Calculated properties

Task: estimate the PBEsol + spin-orbit coupling + Landauer transport result for Zn at the Σ5 (210)[001] symmetric tilt grain boundary of Ir (fcc) (replacing Ir, 3.03 solute atoms per nm²) (remark: the same calculation in r2SCAN missed its lab check on pure metals' clean boundaries; may not be converged).
Answer: solute-induced increase in specific grain boundary resistance 0.28 fΩ m², area-specific resistance 0.776 fΩ m², mean electron reflectivity 60.3 % and Landauer conductance per unit area 0.7770 ×10¹⁵ S/m²

Task: estimate the LC-ωPBE result for an In dangling bond with two P and one O back bonds near the interface between Al2O3 and In-terminated InP(001) (0.4 Å into the InP from interface 2, the lower cation-terminated (001) face of InP against Al2O3, total charge 0, reaction: In• + H2O → In-OH + H) (remark: one path at one site in one model; the released atom ends up bonded, not free; the products have a lower arrangement; not checked against measurements).
Answer: relative energy of the final state (zero: separated neutral dangling bond and H2O gas molecule) 0.39 eV

Q: What does DFT-PBEsol give for W_2 on bare β-Mo2N-type tetragonal W2N(001) (lowest-energy geometry found, no chemical reaction with the support) (remark: the same calculation in r2SCAN+rVV10 missed its lab check; rests on an intact structure that is metastable against reacting with the surface; the surface is metastable, as it has a lower form)?
A: The E_b/n relative to isolated adatoms (positive = attractive) is 0.26 eV, the detachment energy of one atom to an isolated adatom is 0.52 eV, the E_f/atom, referenced to the bulk metal is 2.23 eV and the cluster binding energy per atom with respect to atoms in vacuum (> 0 if bound) is 6.92 eV.

Q: What does DFT-HSE06 give for Cu2 Sn2 Sr1 in C2/m, no. 12 (r2SCAN-optimized geometry with lattice parameters b < c < a)?
A: The average Fermi velocity is 8.82 ×10⁵ m/s.

Q: What does r2SCAN+rVV10 give for the reaction Si-CH3 + NH3 → Si-NH2 + CH4 of one molecule with one Si-CH3 bond in OSG (SiCOH) with two methyl groups per three Si atoms (modeled as Si27C18O45H54) (for one 1.83 Å Si–C bond selected for low transition-state energy, attacked Si coordinated by 3 O and 1 C, leaving C by 3 H and 1 Si, at 110°, 110° and 113° to the breaking bond) (remark: the glass is a bond-switching model)?
A: The ΔZPE of the pre-reaction complex (vs. free molecule + bare glass) is 0.13 eV, the change in zero-point energy from the isolated gas molecule and empty glass to the transition state is -0.06 eV and the zero-point contribution to the reaction energy (referenced to the isolated molecule and the empty glass, by-product in the gas phase) is -0.01 eV.

Task: estimate the rev-vdW-DF2 result for the reaction Ru(CH2CHCH2)2(cod)* → Ru(cyclo[CCH2CH2CHCHCH2CH2CH])(CH2CHCH2)2* + H* on Ru(0001) (cod: 1,5-cyclooctadiene) (remark: this method puts whole depositions too far uphill).
Answer: reaction energy at infinite separation of the adsorbed species -2.40 eV

Q: What does RPBE//rev-vdW-DF2 give for Ti(NH3)I* dissociation into TiI* and NH3* on the N/Ti-terminated TiN(100) surface (remark: this method puts whole depositions too far uphill)?
A: The reaction energy at infinite separation of the adsorbed species is 0.43 eV.

Q: What does scalar-relativistic LDA give for an isolated pair of neutral V and Zn atoms (lowest electronic state found, relative to the separate atoms) (remark: not checked against measurements)?
A: The V(r = 0.6 Å) is 610.2 eV, the V(r = 0.7 Å) is 348.4 eV, the V(r = 0.8 Å) is 212.0 eV, the V(r = 0.9 Å) is 132.9 eV, the V(r = 1 Å) is 84.09 eV and the V(r = 1.1 Å) is 53.24 eV.

Task: estimate the PW6B95-D3(BJ)//ωB97X-D3(BJ) result for an intermediate complex in the ligand exchange Rh(CH2CHCH2)3 + Al(CH3)2Cl → Rh(CH2CHCH2)2Cl + Al(CH2CHCH2)(CH3)2 in the gas phase (singlet, both breaking and forming bonds present) (remark: not checked against measurements).
Answer: H(298 K) − ΣH(free reactants, 298 K) -43.5 kJ mol⁻¹

Q: What does RPBE on r2SCAN+rVV10 geometries give for one rhodium atom on free-standing monolayer 1H-MoTe2 with oxygen in place of one tellurium of the upper face (remark: not checked against measurements)?
A: The cross-layer diffusion barrier from the global-minimum site is 0.78 eV.

Q: What does HSE06 on r2SCAN geometries give for a Zn atom (bonded to 5 O at 1.97 to 2.23 Å) in amorphous 2:1:3 indium-gallium-zinc oxide (defect-free, melt-quenched sample 2) (remark: such values missed their lab check; a learned potential made the glass)?
A: The ⁶⁷Zn NMR quadrupolar coupling parameter C_Q is 14.3 MHz.

Q: What does DFT-r2SCAN give for B on Si's site next to Ge on Si's site in diamond cubic Si in Fd-3m (charge -1, C3v symmetry, atom: the defect's B, with 3 Si and 1 Ge as neighbours)?
A: The Einstein wavenumber ν̃_E in the stiffest direction with the remaining atoms held fixed is 575 1/cm, the Einstein wavenumber along the intermediate principal axis (all other atoms fixed) is 574 1/cm and the single-atom vibrational frequency in the softest direction with all other atoms frozen is 534 1/cm.

Task: estimate the rev-vdW-DF2 on r2SCAN+rVV10 geometries result for the reaction B-O + HCl → B-Cl + H-O of one molecule with one B-O bond in borophosphosilicate glass (Si28B6P4O75, B:P:Si = 3:2:14) (at a single typical bond 1.35 Å long, where the attacked boron has 3 B–O bonds and the leaving oxygen has 1 O–B and 1 O–Si bonds 142° apart) (remark: the same calculation in r2SCAN+rVV10 missed its lab check on reaction energies; the glass is a bond-switching model).
Answer: E(product) − E(empty glass) − E(free molecule) 0.50 eV

Q: What does optB88-vdW//rev-vdW-DF2 give for the reaction AlH(CH3)2* + CoCl2* → AlH(CH3)2Cl* + CoCl* on the Al/Co-terminated CoAl(110) surface (remark: this method puts whole depositions too far uphill; the program warned about an electronic state)?
A: The reaction energy at infinite separation of the adsorbed species is -0.07 eV.

Task: estimate the DFT-r2SCAN result for Hg on Ge's site in diamond-cubic Ge in Fd-3m (net spin 1 μB at charge -1 and 0 μB at charge -2) (remark: depends on the cell's size; such energies were too low in their lab check).
Answer: photon energy of vertical emission on electron capture at charge -1, if radiative 0.16 eV, E_opt (vertical), electron photoionization to the conduction band from charge -2 0.21 eV, vertical transition energy for radiative hole capture, initial charge state -2 0.23 eV and E_abs for hole photoemission to the valence band from q = -1 (vertical) 0.29 eV

Q: What does r2SCAN+rVV10 give for a Ta atom (in C10H31N5Ta; bonded to 5 N, and to O of the surface) of reacted Ta(NMe2)5 (turned into C10H31N5Ta (with H from the slab, on Hf and O)) on HfO2(-111) (monoclinic, hydroxylated, 2.3 terminal OH nm⁻² + 2.3 bridging OH nm⁻²) (surface coverage 0.76 nm⁻²) (remark: other products may be lower)?
A: The smallest bonded Ta–N distance is 2.01 Å, the maximum Ta–N bond length is 2.51 Å, the r(Ta_ads–O_surf) is 1.93 Å and the Δz above the uppermost heavy atom of the adsorbate-free surface is 2.0 Å.